Simulation summary

1. ferroelectric LiTaO3, Cu_i: HSE06 hybrid DFT (remark: a lower state may be missing; less sure for a partly filled d or f shell; the host's gap is unsure; the guest may have taken a host atom's site; this method missed its lab check) charge-state transition level (3+/2+) referenced to the VBM 1.41 eV, charge-state transition level (3+/2+) under the CBM 4.02 eV, charge-state transition level (2+/+) referenced to the VBM 2.99 eV, charge-state transition level (2+/+) under the CBM 2.43 eV
2. Zr in place of one Cu atom in the top plane of the Cu(110) surface: rev-vdW-DF2 perpendicular height of zirconium measured from the outermost atoms of the clean surface 0.35 Å, off-center displacement of Zr 0.35 Å, minimum Zr–Cu interatomic distance 2.63 Å, q_Bader(Zr) 1.23 e, maximum host-atom displacement 0.07 Å
3. bare TiN(100) facet, reaction N2H4 → NHNH2* + H* (dissociative adsorption), 1.16 nm² cell: rev-vdW-DF2//r2SCAN+rVV10 (remark: not checked against measurements; its electronic state is in doubt) energy of adsorption before reaction, with negative values for bound states -1.09 eV, product energy referenced to the separated reactants -0.38 eV, energy change from the separated reactants to the product, at the best site located -0.80 eV
4. amorphous Al2O3 layer between (110)-oriented tungsten electrodes with an additional 6.2 oxygen atoms per square nanometre, O atom (bonded to 2 Al at 1.84 to 1.88 Å and 2 W at 2.14 to 2.23 Å; 2.8 Å from the defect's centre; 1.7 Å into the amorphous Al2O3 from the electrode's outer plane) at H on O's site (1.5 Å into the amorphous Al2O3 from the electrode's outer plane) in a stack: LAK ΔSCF on r2SCAN geometries (remark: atoms' shifts narrowly missed their lab check; one small model of the interface; the stack has a lower, rebuilt form; includes a wider rearrangement of the stack; atoms move off their sites; the oxide's binding energies are probably too high) Fermi-level-referenced O 1s binding energy (calibrated with one measured line) 531.42 eV